DFT results

Formula & Space group & System & Method & Remark & Result \\
\hline
amorphous HfO$_{2}$ on an amorphous In$_{3}$GaZn$_{2}$O$_{8}$ substrate & - & O atom (bonded to 1 H at 0.98 Å, 1 Ga at 1.93 Å and 1 In at 2.24 Å; bonded to the added H; 6.1 Å into the amorphous In3GaZn2O8 from the interface) at Sn on In's site with added H (charge +2; 4.4 Å into the amorphous In3GaZn2O8 from the interface) in a stack & PBEsol ΔSCF on HSE06 geometries & atoms' shifts narrowly missed their lab check; one small model of the interface & O 1s BE shift vs. the same atom without the defect 2.33 eV; O 1s binding-energy shift excluding final-state screening, vs. the same atom with no defect 1.65 eV; O 1s chemical shift due to final-state effects, relative to the same atom in the defect-free system 0.68 eV \\
beta-gallium(III) oxide & C2/m, #12 & pair made of Si at the Ga position and a native O interstitial, charge -1, on the Ga site with 4 O at 1.84 to 1.87 Å, atom: O with 1 Si at 1.70 Å, 2 Ga at 1.90 to 2.02 Å and 1 O at 2.22 Å, part of the defect & r2SCAN ΔSCF & such values missed their lab check & O 1s binding energy minus its site-averaged value in the defect-free lattice -1.86 eV; initial-state O 1s binding-energy shift with respect to the O site average in the pristine crystal -2.17 eV; final-state contribution to the O 1s core-level shift relative to the average over O sites in the perfect crystal 0.31 eV \\
amorphous InGaZnO4 (cooled at 270 K/ps) & - & O atom (of those within 4 Å) whose 1s level changes most at an O vacancy (charge 0) & HSE06 ΔSCF on r2SCAN geometries & not checked against measurements; a learned potential made the glass; some sites may ionize in a larger cell; some sites aren't minima in HSE06; some sites include a lasting rearrangement of the glass & average O 1s chemical shift from the mean oxygen binding energy in the defect-free film (32 sites) -0.08 eV; O 1s core-level binding energy shift relative to the O average in the defect-free film (minimum over 32 sites) -1.06 eV; shift in O 1s core-electron binding energy (ΔCEBE) from the O average of the film without defects, maximum of 32 sites 0.70 eV; dispersion (1 s.d.) of oxygen 1s core-level shifts among 32 sites 0.47 eV; O 1s core-level binding energy shift relative to the O average in the defect-free film, averaged over the 3 sites bonded to 2 Ga and 1 Zn 0.17 eV; O 1s ⟨ΔE$_{b}$⟩ over the 3 sites with bonds to 2 In, 1 Ga and 1 Zn (zero at the mean O binding energy of the film without defects) -0.15 eV \\
diamond cubic silicon & - & pair made of F in an interstitial position and O in an interstitial position, charge -1, atom: O with 2 Si at 1.65 Å, part of the defect & PBEsol ΔSCF on r2SCAN geometries & such values missed their lab check; one k-point can split like atoms by about 0.3 eV & O 1s core-level binding energy shift relative to interstitial O in charge state 0 -0.50 eV \\
amorphous oxide with a metal composition of In:Ga:Zn = 1:1:4 & - & O atom (neighbours Ga at 1.83 Å (which has 4 O), Zn at 1.92 Å (4 O), Zn at 1.98 Å (4 O)), sample 2, generated by quenching, no defect introduced & HSE06 ΔSCF on r2SCAN geometries & not checked against measurements; a learned potential made the glass & O 1s core-level shift (CLS) from the mean O binding energy in the pristine film -0.06 eV \\
amorphous oxide with a metal composition of In:Ga:Zn = 2:1:1 & - & O atom (of a hydroxyl; neighbours Zn at 2.01 Å (which has 4 O), In at 2.29 Å (6 O), In at 2.40 Å (5 O); H at 0.993 Å; 0.99 Å from the defect) at interstitial H (charge +1; as a hydroxyl; nearest metals Zn at 2.3 Å, Zn at 2.3 Å, In at 2.6 Å, Ga at 2.8 Å and In at 3.0 Å) & r2SCAN ΔSCF & a learned potential made the glass; without the cell's charged background, about 0.2 eV higher per unit of positive charge & O 1s core-level shift (CLS) from the mean O binding energy in the pristine film 1.75 eV \\
cubic yttria & Ia$\bar{3}$, #206 & pair made of F at the O position and a vacancy on the O sublattice, charge +1, atom: O with 4 Y at 2.22 to 2.32 Å, 2.9 Å from the defect & HSE06 ΔSCF on r2SCAN geometries & such values missed their lab check & ΔE$_{B}$(O 1s) relative to the perfect crystal 0.38 eV \\
Al2O3 on Al0.25Ga0.75N(0001) & - & O atom (bonded to 3 Al at 1.80 to 1.89 Å; 2.6 Å from the defect's centre; 1.2 Å into the amorphous Al2O3 from the interface at the N face (000-1) of Al0.25Ga0.75N) at an O vacancy (charge +2; 2.9 Å into the amorphous Al2O3 from the interface at the N face (000-1) of Al0.25Ga0.75N) in a stack & PBEsol ΔSCF on HSE06 geometries & atoms' shifts narrowly missed their lab check; one small model of the interface; the glass has partly ordered; includes a wider rearrangement of the stack; atoms move off their sites & O 1s BE shift vs. the same atom without the defect 0.83 eV; O 1s binding-energy shift excluding final-state screening, vs. the same atom with no defect 1.10 eV; O 1s chemical shift due to final-state effects, relative to the same atom in the defect-free system -0.27 eV \\
amorphous oxide with a metal composition of In:Ga:Zn = 4:2:3 & - & O atom (neighbours Ga at 1.89 Å (which has 4 O), Ga at 2.11 Å (5 O), In at 2.16 Å (5 O), Zn at 2.17 Å (4 O); 1.68 Å from the defect) at an O vacancy (charge +2; the missing O was bonded to 1 In, 1 Ga and 1 Zn; nearest metals Zn at 2.0 Å, Ga at 2.5 Å, In at 2.5 Å, Zn at 3.2 Å and Ga at 3.6 Å) & LAK ΔSCF on r2SCAN geometries & not checked against measurements; a learned potential made the glass; without the cell's charged background, about 0.2 eV higher per unit of positive charge & O 1s core-level shift (CLS) from the mean O binding energy in the pristine film 1.36 eV \\
SiO$_{2}$ film on the Si(001) substrate in model 3 & - & O atom (bonded to 2 Si at 1.63 to 1.64 Å with an angle of 131°; 3.5 Å from the defect's centre; 1.7 Å into the Si from the interface) at a Si dangling bond (backed by three Si, a model of the Pb1 centre) (charge -1; 0.7 Å into the Si from the interface) in a stack & PBEsol ΔSCF on HSE06 geometries & atoms' shifts narrowly missed their lab check; one small model of the interface & O 1s BE shift vs. the same atom without the defect -0.60 eV; O 1s binding-energy shift excluding final-state screening, vs. the same atom with no defect -0.49 eV; O 1s chemical shift due to final-state effects, relative to the same atom in the defect-free system -0.11 eV \\
(101) surface of α-cristobalite SiO$_{2}$ with a single-silanol density of 4.9 nm⁻² & - & O atom (in AlCl3HHfO2; bonded to Al and Hf) of the adsorbed product of the step Al-O-H* + HfCl4 → Al-O-HfCl3* + HCl (earlier: AlMe3 monomer binds at O-H and loses Me as CH4, then H2O replaces the grafted group's Me with OH, releasing CH4 (twice)), adsorbate coverage of 0.61 per nm² & PBEsol ΔSCF on r2SCAN+rVV10 geometries & not checked against measurements; the product may have lower forms & shift in O 1s core ionisation energy relative to oxygen attached to 2 H in H$_{2}$O gas -3.26 eV \\
amorphous indium-gallium oxide (1:1 In:Ga) & - & O atom (neighbours In at 2.17 Å (which has 6 O), In at 2.18 Å (6 O), In at 2.20 Å (5 O), In at 2.24 Å (4 O); 3.14 Å from the defect) at an O vacancy holding one H (charge -1; as H on metal; the missing O was bonded to 4 In; nearest metals In at 2.1 Å, In at 2.3 Å, In at 2.3 Å, In at 2.6 Å and Ga at 3.1 Å) & HSE06 ΔSCF on r2SCAN geometries & not checked against measurements; a learned potential made the glass; it may ionize in a larger cell; metals trap two of the electrons, and in HSE06 such forms are almost never as stable as charge +1; without the cell's charged background, about 0.2 eV higher per unit of positive charge & O 1s core-level shift (CLS) from the mean O binding energy in the pristine film 0.01 eV \\
Hf$_{0.5}$Zr$_{0.5}$O$_{2}$ (orthorhombic, (100) orientation) on SiO$_{2}$ (amorphous) & - & O atom (bonded to 2 Zr at 2.02 to 2.23 Å and 1 Hf at 2.11 Å; 3.0 Å from the defect's centre; 1.8 Å into the orthorhombic Hf0.5Zr0.5O2 from the interface) at an O vacancy (charge 0; 0.3 Å into the orthorhombic Hf0.5Zr0.5O2 from the interface) in a stack & r2SCAN ΔSCF on HSE06 geometries & atoms' shifts narrowly missed their lab check; one small model of the interface; the alloy is an ordered stand-in & O 1s BE shift vs. the same atom without the defect -0.04 eV \\
corundum (aluminum oxide) & - & pair made of F at the O position and a vacancy on the O sublattice, charge -1, atom: O with 3 Al at 1.79 to 1.85 Å, 2.6 Å from the defect & PBEsol ΔSCF on r2SCAN geometries & such values missed their lab check & ΔE$_{B}$(O 1s) relative to the perfect crystal -1.11 eV \\
amorphous In-Ga-Zn oxide (In:Ga:Zn = 2:2:1) & - & O atom (of a hydroxyl; neighbours In at 2.08 Å (which has 5 O), In at 2.13 Å (6 O); H at 0.991 Å; 0.99 Å from the defect) at interstitial H (charge -1; as a hydroxyl; nearest metals Ga at 2.4 Å, In at 2.6 Å, In at 2.6 Å, In at 2.6 Å and In at 2.9 Å) & r2SCAN ΔSCF & a learned potential made the glass; it may ionize in a larger cell; metals trap two of the electrons, and in HSE06 such forms are almost never as stable as charge +1; without the cell's charged background, about 0.2 eV higher per unit of positive charge & O 1s core-level shift (CLS) from the mean O binding energy in the pristine film 0.49 eV \\
Ir(111), with a quarter layer of O in fcc hollows (2×2) & - & O atom (bonded to C and Mo) of intact adsorbed Mo(CO)6, coverage 0.98 per nm² & RPBE ΔSCF on r2SCAN+rVV10 geometries & not checked against measurements; partly dissociated, with a bond stretched by over 18%; at best metastable, as a reacted form is lower; a bond of the surface opens & shift in oxygen 1s binding energy, referred to the vacuum level by adding the adsorbate-free surface's work function, from that of oxygen bonded to carbon in molybdenum hexacarbonyl vapor -1.55 eV \\
adsorbate-free Mo(110) & - & O atom (bonded to C, and to 3 Mo of the surface) of intact adsorbed acetone, adsorbate coverage of 0.89 per nm² & r2SCAN ΔSCF on r2SCAN+rVV10 geometries & not checked against measurements & core-level O 1s binding-energy shift (relative to O bonded to C in gaseous acetone, after adding the adsorbate-free surface's work function) -1.35 eV; initial-state part of the O 1s shift (relative to O bonded to C in gaseous acetone, after adding the adsorbate-free surface's work function) 2.73 eV; final-state (screening) part of the O 1s shift (relative to O bonded to C in gaseous acetone, after adding the adsorbate-free surface's work function) -4.08 eV \\
Al2O3 on cation-terminated In0.5Ga0.5As(001) & - & O atom (bonded to 3 Al at 1.78 to 1.83 Å; 2.5 Å from the defect's centre; 2.5 Å into the amorphous Al2O3 from the interface) at an O vacancy (charge 0; 3.3 Å into the amorphous Al2O3 from the interface) in a stack & PBEsol ΔSCF on HSE06 geometries & atoms' shifts narrowly missed their lab check; one small model of the interface; the alloy is an ordered stand-in & O 1s BE shift vs. the same atom without the defect -0.11 eV; O 1s binding-energy shift excluding final-state screening, vs. the same atom with no defect 0.07 eV; O 1s chemical shift due to final-state effects, relative to the same atom in the defect-free system -0.18 eV \\
bare NiAl (110) substrate & - & O atom (bonded to 2 H, and to Al of the surface) of intact adsorbed H2O, adsorbate coverage of 1.08 per nm² & RPBE ΔSCF on r2SCAN+rVV10 geometries & not checked against measurements & E$_{B}$(O 1s) + Φ(adsorbate-free surface) − E$_{B}$(O 1s of O bonded to 2 H in gas-phase H$_{2}$O) -1.20 eV \\
amorphous In-Ga-Zn oxide (In:Ga:Zn = 1:1:2) & - & hydroxyl's O at interstitial H (charge +1) & HSE06 ΔSCF on r2SCAN geometries & a learned potential made the glass; without the cell's charged background, about 0.2 eV higher per unit of positive charge; some sites include a lasting rearrangement of the glass & average O 1s chemical shift from the mean oxygen binding energy in the defect-free film (23 sites) 1.63 eV; O 1s core-level binding energy shift relative to the O average in the defect-free film (minimum over 23 sites) 0.83 eV; shift in O 1s core-electron binding energy (ΔCEBE) from the O average of the film without defects, maximum of 23 sites 2.35 eV; O 1s core-level binding energy shift relative to the O average in the defect-free film, averaged over the 4 sites bonded to 1 Ga and 1 Zn 1.83 eV; O 1s core-level binding energy shift relative to the O average in the defect-free film, averaged over the 5 sites bonded to 2 In and 1 Zn 1.52 eV; O 1s core-level binding energy shift relative to the O average in the defect-free film, averaged over the 6 sites bonded to 1 In and 2 Zn 1.65 eV \\
amorphous In-Ga-Zn oxide (In:Ga:Zn = 1:4:1) & - & O atom (neighbours Ga at 1.82 Å (which has 5 O), Ga at 2.05 Å (4 O), In at 2.21 Å (4 O); 2.05 Å from the defect) at an O vacancy holding one H (charge -1; as H on metal; the missing O was bonded to 3 Ga; nearest metals Ga at 1.8 Å, Ga at 2.0 Å, Ga at 2.3 Å, In at 2.8 Å and Ga at 2.9 Å) & r2SCAN ΔSCF & not checked against measurements; a learned potential made the glass; metals trap two of the electrons, and in HSE06 such forms are almost never as stable as charge +1; includes a lasting rearrangement of the glass; without the cell's charged background, about 0.2 eV higher per unit of positive charge & O 1s core-level shift (CLS) from the mean O binding energy in the pristine film -0.16 eV \\
hafnium orthosilicate & I4$_{1}$/amd, #141 & hafnium–oxygen divacancy, charge -2, atom: O with 1 Si at 1.58 Å and 1 Hf at 2.06 Å, 2.2 Å from the defect & r2SCAN ΔSCF & such values missed their lab check & ΔE$_{B}$(O 1s) relative to the perfect crystal -1.98 eV; initial-state component of the oxygen 1s XPS chemical shift, referenced to the defect-free host -2.01 eV; final-state contribution to the O 1s core-level shift relative to the perfect crystal 0.03 eV \\
amorphous HfO2 on amorphous Al2O3 & - & O atom (bonded to 2 Hf at 1.93 to 1.94 Å with an angle of 154°; 5.7 Å from the defect's centre; 4.7 Å into the amorphous HfO2 from the interface) at an O vacancy (charge -1; spin moment 1 μB; 1.7 Å into the amorphous HfO2 from the interface) in a stack & HSE06 ΔSCF & atoms' shifts narrowly missed their lab check; one small model of the interface; the mean of any spin-split line; includes a wider rearrangement of the stack & O 1s BE shift vs. the same atom without the defect 0.14 eV \\
amorphous HfO2 between W(110) electrodes with 6.2 more O per nm² & - & O atom (bonded to 2 W at 2.15 to 2.16 Å and 2 Hf at 2.21 to 2.35 Å; 1.6 Å into the amorphous HfO2 from the electrode's outer plane) in a stack & LAK ΔSCF on r2SCAN geometries & atoms' shifts narrowly missed their lab check; one small model of the interface; the stack has a lower, rebuilt form; the shift's zero is unsure by a few tenths of an eV & O 1s XPS chemical shift referenced to the average binding energy of amorphous HfO$_{2}$ sites 3 to 5.5 Å from the metal -0.52 eV \\
B4 zinc(II) oxide & - & pair made of Al at the Zn position and Na at the Zn position, charge 0, atom: O with 1 Al at 1.75 Å, 2 Zn at 1.98 to 1.99 Å and 1 Na at 2.23 Å, 1.7 Å from the defect & r2SCAN ΔSCF & such values missed their lab check & ΔE$_{B}$(O 1s) relative to the perfect crystal 0.12 eV; initial-state component of the oxygen 1s XPS chemical shift, referenced to the defect-free host -0.35 eV; final-state contribution to the O 1s core-level shift relative to the perfect crystal 0.47 eV \\
amorphous indium-zinc oxide (1:2 In:Zn) & - & O atom (neighbours Zn at 1.96 Å (which has 4 O), Zn at 2.04 Å (5 O), Zn at 2.06 Å (4 O), Zn at 2.09 Å (4 O), In at 2.63 Å (5 O); 3.93 Å from the defect) at an O vacancy holding one H (charge -1; as H on metal; the missing O was bonded to 4 In; nearest metals In at 1.9 Å, In at 2.2 Å, In at 2.3 Å, In at 2.7 Å and Zn at 2.9 Å) & r2SCAN ΔSCF & not checked against measurements; a learned potential made the glass; it may ionize in a larger cell; metals trap two of the electrons, and in HSE06 such forms are almost never as stable as charge +1; without the cell's charged background, about 0.2 eV higher per unit of positive charge & O 1s core-level shift (CLS) from the mean O binding energy in the pristine film 0.06 eV \\
amorphous Al$_{2}$O$_{3}$ on an amorphous In$_{3}$GaZn$_{2}$O$_{8}$ substrate & - & O atom (bonded to 1 H at 0.98 Å, 1 Zn at 2.13 Å and 2 In at 2.20 to 2.32 Å; bonded to the added H; 7.3 Å into the amorphous In3GaZn2O8 from the interface) at an O vacancy with added 2 H (charge +4; 5.7 Å into the amorphous In3GaZn2O8 from the interface) in a stack & PBEsol ΔSCF on HSE06 geometries & atoms' shifts narrowly missed their lab check; one small model of the interface; includes a wider rearrangement of the stack; the passivant doesn't stay bonded at the defect; the defect has rebonded away from its first site & O 1s binding energy shift relative to the average inside the defect-free amorphous In$_{3}$GaZn$_{2}$O$_{8}$ 1.80 eV; ΔE$_{init}$(O 1s) relative to the mean binding energy inside defect-free a-In$_{3}$GaZn$_{2}$O$_{8}$ 1.27 eV; total minus initial-state O 1s BE shift, both measured from the mean line inside the amorphous In$_{3}$GaZn$_{2}$O$_{8}$ with the defect absent 0.53 eV \\
amorphous indium-gallium oxide (1:5 In:Ga) & - & O atom (neighbours Ga at 1.83 Å (which has 4 O), Ga at 1.85 Å (4 O), Ga at 1.98 Å (5 O)), sample 1, generated by quenching, no defect introduced & HSE06 ΔSCF on r2SCAN geometries & not checked against measurements; a learned potential made the glass & O 1s core-level shift (CLS) from the mean O binding energy in the pristine film 0.80 eV \\
amorphous oxide with a metal composition of In:Ga:Zn = 5:1:6 & - & O atom (neighbours Ga at 1.86 Å (which has 4 O), Zn at 2.03 Å (3 O), In at 2.15 Å (6 O), Zn at 2.45 Å (5 O); 3.5 Å from the defect) at an O vacancy holding one H (charge -1; as H on metal; the missing O was bonded to 2 In and 2 Zn; nearest metals Zn at 1.8 Å, In at 2.0 Å, Zn at 2.3 Å, In at 2.7 Å and In at 3.7 Å) & HSE06 ΔSCF on r2SCAN geometries & not checked against measurements; a learned potential made the glass; it may ionize in a larger cell; metals trap two of the electrons, and in HSE06 such forms are almost never as stable as charge +1; without the cell's charged background, about 0.2 eV higher per unit of positive charge & O 1s core-level shift (CLS) from the mean O binding energy in the pristine film -0.51 eV \\
monoclinic zirconium dioxide & P2$_{1}$/c, #14 & Pt at the Zr position, charge -2, atom: O with 3 Zr at 2.04 to 2.16 Å, 3.1 Å from the defect & PBEsol ΔSCF on r2SCAN geometries & such values missed their lab check & oxygen 1s core-electron binding energy minus its value at the same site in the defect-free lattice -1.05 eV; O 1s binding energy minus its site-averaged value in the defect-free lattice -0.83 eV \\
amorphous oxide with a metal composition of In:Ga:Zn = 1:3:2 & - & O atom (neighbours Ga at 1.86 Å (which has 4 O), Ga at 1.92 Å (4 O), Ga at 1.95 Å (3 O); 2.98 Å from the defect) at an O vacancy (charge 0; the missing O was bonded to 2 Ga and 1 Zn; nearest metals Ga at 1.6 Å, Ga at 1.7 Å, Zn at 1.8 Å, Ga at 3.7 Å and Zn at 3.9 Å) & LAK ΔSCF on r2SCAN geometries & not checked against measurements; a learned potential made the glass & O 1s core-level shift (CLS) from the mean O binding energy in the pristine film 0.29 eV \\
amorphous oxide with a metal composition of In:Ga:Zn = 3:1:2 & - & O atom (of a hydroxyl; neighbours Ga at 1.84 Å (which has 4 O), In at 2.21 Å (6 O); H at 0.966 Å; 0.97 Å from the defect) at interstitial H (charge -1; as a hydroxyl; nearest metals Ga at 2.3 Å, In at 2.7 Å, In at 2.7 Å, Zn at 3.1 Å and In at 3.2 Å) & LAK ΔSCF on r2SCAN geometries & a learned potential made the glass; metals trap two of the electrons, and in HSE06 such forms are almost never as stable as charge +1; includes a lasting rearrangement of the glass; without the cell's charged background, about 0.2 eV higher per unit of positive charge & O 1s core-level shift (CLS) from the mean O binding energy in the pristine film 1.43 eV \\